{"formula": "amorphous form of InGaZnO4", "case": "O atom (bonded to 2 In and 1 Ga; 2.86 Å from the defect) at an O vacancy (charge +2; the missing O was bonded to 3 In; nearest metals In at 2.1 Å, In at 2.2 Å, In at 2.2 Å, Zn at 3.0 Å and In at 3.2 Å)", "xc": "DFT (r2SCAN)", "remark": "not checked against measurements; a learned potential made the glass; without the cell's charged background, about 0.2 eV higher per unit of positive charge; with the core hole its sign may differ", "O 1s binding energy shift in the initial-state approximation, relative to the O mean in the pristine film [eV]": -0.09, "initial-state chemical shift of the O 1s XPS binding energy from the same atom's defect-free value [eV]": 0.11}